DFT results

At the LC-ωPBE-D3(BJ)/SMD//B3LYP-D4 with no outer waters level, the aqueous conversion of [Ni(C4H5NO4)(H2O)3] (octahedral, triplet, ligand bound by 1 amine N and 2 carboxyl O) to [Ni(C4H5NO4)(H2O)4] (octahedral, triplet, ligand bound by 1 amine N and 1 carboxyl O) (balanced by liquid water; ligand, in any protonation state: iminodiacetate) (remark: not checked against measurements) shows a standard-state Gibbs free energy change (25 °C) of 39.1 kJ mol⁻¹.